DFT results

MoAg [Amm2] by PET-OMat-S (machine-learned potential) -> lowest optical phonon at the zone centre (negative if imaginary) 71.63 cm⁻¹